compound, space group, system, method, remark, result
Ga4SnSb2Te, I-42m, P = 4 GPa, DFT (LDA), without LO-TO splitting, highest zone-center phonon frequency 260 cm-1
BaCuGa3, I4mm, -, DFT-HSE06, -, density of states within about 0.2 eV of the Fermi level 0.346 states/eV per atom
CdIn2GeO6, R-3, -, PET-MAD-S 1.6 (machine-learned potential), without LO-TO splitting, highest zone-center phonon frequency 689 cm-1
LiNaNb2Se6, Pmm2, -, vdW-DF3-opt2, -, theoretical band gap 0.00 eV
YLu3S8, P1, -, AM05, doubtful: it includes the strain energy of another functional's geometry, formation energy -1.63 eV/atom
CuAl2AsSe2, I-4m2, -, DFT-r2SCAN, -, volume 22.0 Å³/atom
Cd4SSe2Te, I-4, -, DFT-r2SCAN, doubtful, mean electronic relative permittivity 6.613; long-wavelength refractive index (mean over directions) 2.571
Ti7Ir, Pm-3, -, DFT (LDA), -, theoretical band gap 0.00 eV
Cr4Ga, I4/m, -, DFT-HSE06, -, elastic constant C33 445.3 GPa; elastic constant C44 162.7 GPa; Poisson's ratio (Hill average) 0.251; longitudinal speed of sound in a polycrystal 7.465 km/s; transverse speed of sound in a polycrystal 4.304 km/s; elastic Debye temperature 627.5 K
Y2CrN, R-3m, +3% isotropic strain within the (0001) plane, DFT-r2SCAN, doubtful, lattice constant c 23.45 Å; shortest distance from Cr to its first shell of neighbours 3.284 Å; strain normal to the (0001) plane -1.532 %
HfZrCGe, P-6m2, -, DFT-PBEsol, -, lowest optical phonon at the zone centre (negative if imaginary) 65.99 cm⁻¹; resistivity from phonons at 300 K (in the basal plane) 21.04 μΩ cm; resistivity from phonons at 300 K (along c) 35.67 μΩ cm; electron-phonon coupling constant λ 0.375; electrons' mean free path at 300 K 7.384 nm
Ca3MgPBiI2, Pm, -, r2SCAN+rVV10, -, theoretical smallest direct gap 0.816 eV
SrInAlSe4, P4/nbm, -, r2SCAN+D3(BJ)-ATM, -, mean electron effective mass 0.28 m_e
SrGeNb2O8, C2/m, -, mBEEF, -, hole mass (harmonic mean over directions) 1.577 m_e
TaAlSeCl4, C2, -, DFT-HSE06, -, theoretical band gap 1.44 eV
RbLuO2, P63/mmc, -, B3LYP, -, theoretical band gap 5.54 eV
HfZrSnN, P-6m2, -, DFT-PBEsol, -, phonon-limited resistivity at 300 K 16.1 μΩ cm
Sc2InAlN4, R-3m, +0.75% isotropic strain within the (0001) plane, DFT-r2SCAN, -, lowest optical phonon at the zone centre (negative if imaginary) 119.5 cm⁻¹; mean lattice thermal conductivity at 300 K 7.652 W/(m K); lattice thermal conductivity across the c axis at 300 K 8.711 W/(m K); lattice thermal conductivity along the c axis at 300 K 5.534 W/(m K); mean lattice thermal conductivity at 300 K with a single isotope of each element 7.657 W/(m K)
YScRhNi, F-43m, -, DFT-r2SCAN, -, electron-phonon coupling constant λ 0.230; electrons' mean free path at 300 K 11.94 nm
ZrNbRu2, P4/mmm, -, optB86b-vdW, -, formation energy -0.39 eV/atom
NaLi2Bi, Immm, -, DFT-PBEsol, -, theoretical band gap 0.33 eV
TiNbSe4, P-3m1, -, PBEsol+DMFT, -, largest lasting moment of a d shell in the paramagnet 0.178 μB; largest instantaneous moment of a d shell 1.708 μB; mass enhancement of the quasiparticles 1.130
Cu3Ni3Sn2, Fmmm, -, MS2, doubtful: it includes the strain energy of another functional's geometry, energy of mixing from Ni3Sn and Cu3Sn in the Pm-3m structure -2.115 meV/atom
Mg2H2O3, P-3m1, uniaxial strain ∥ [11-20]: -1%, r2SCAN+D3(BJ)-ATM, -, "energy relative to the unstrained cell 0.539 meV/atom; uniaxial stress, positive in tension -2.078 GPa"
CsAgHfF6, P312, -, DFT-HSE06, -, elastic constant C33 17.80 GPa; elastic constant C44 7.64 GPa; Poisson's ratio (Hill average) 0.344; longitudinal speed of sound in a polycrystal 2.478 km/s; transverse speed of sound in a polycrystal 1.207 km/s; elastic Debye temperature 142.5 K
ZnCd2C3N6, C2/m, +1% biaxial strain in the (010) plane, r2SCAN+D3(BJ)-ATM, -, static dielectric constant 14.0
LaCo5Al2, I4/mmm, -, PBEsol+SOC, -, "density of states within about 0.2 eV of the Fermi level 1.057 states/eV per atom; largest spin moment on one atom 1.256 μB; largest orbital moment on one atom, in size 0.081 μB"
ZrTiSn2C4, P3m1, -, optB86b-vdW, -, hole mass (harmonic mean over directions) 0.506 m_e
IrNiCu4, P4/mmm, -, DFT-r2SCAN, -, theoretical band gap 0.00 eV
BaSrPdAg, Amm2, +2% biaxial strain in the (001) plane, PET-OMat-S (machine-learned potential), without LO-TO splitting, highest zone-center phonon frequency 117 cm-1
LaCoIrGe2, I-4m2, -, DFT-HSE06, -, density of states within about 0.2 eV of the Fermi level 0.257 states/eV per atom; shear modulus (Hill average) 89.74 GPa; Young's modulus (Hill average) 220.3 GPa; elastic constant C11 258.6 GPa; elastic constant C12 78.73 GPa; elastic constant C13 88.42 GPa
Mg2HgZnSe4, P3m1, using the Mg2HgZnS4 cell parameters, rMGGAC, -, theoretical band gap 2.20 eV